Simulation summary

According to r2SCAN, with a whole hole, NO2F [Cmcm] (element: F, hole: whole) has a position of the first maximum in the first derivative of the full-core-hole F K-edge XAS spectrum of 683.9 eV, a photon energy of the first F K-edge NEXAFS peak (FCH) of 684.3 eV, a σ<sub>abs</sub> at the first F K-edge XAS peak (FCH) of 1.336 Mb and a F K-edge XANES main peak position with a full core hole of 684.3 eV.